DFT results

| Crystal | Symmetry | Functional | Result |
|---|---|---|---|
| Cs2Pt3Se4 | Fmmm, #69 | r2SCAN with spin–orbit coupling | valence spin splitting 0.00 meV; valence spin splitting coefficient α 0.00 eV Å; conduction spin splitting 0.00 meV; conduction spin splitting coefficient α 0.00 eV Å |
| NaH2As3O9 | P-1 | r2SCAN | energy above hull 0.0 meV/atom; cohesive energy 4.01 eV/atom; density 3.75 g/cm³ |
| Zr4Zn2In | Cc | r2SCAN | nearest neighbours (Zr–Zn) 2.67 Å; nearest neighbours (Zr–In) 2.97 Å |
| Fr3MoS4 | Pmmn, #59 | r2SCAN+rVV10 | mean Bader basin volume (Fr) 42.7 Å³; mean Bader basin volume (Mo) 15.2 Å³; mean Bader basin volume (S) 35.6 Å³ |
| Ir9Sc2Y | R-3m, #166 | r2SCAN | states at the Fermi level per eV per atom of its element (Y 4d) 0.48; states at the Fermi level per eV per atom of its element (Sc 3d) 0.43; states at the Fermi level per eV per atom of its element (Ir 5d) 1.15 |
| Sc2NiPdSb2 | Pm | r2SCAN shifted to the HSE06 gap with spin–orbit coupling | theoretical onset above band gap 0.95 eV; onset of direct absorption at 10 per μm 1.36 eV; direct absorption at 589 nm 33 per μm; efficiency of an ideal solar cell 0.5 μm thick by direct absorption 0.7 % |
| O12PoSc6 | R-3, #148 | r2SCAN | energy above hull 14 meV/atom; cohesive energy 6.39 eV/atom; density 5.00 g/cm³; formation energy with spin-orbit coupling -3.166 eV/atom |
| Al2Au2In | P63/mmc, #194 | r2SCAN | states at the Fermi level 0.35 per eV per atom |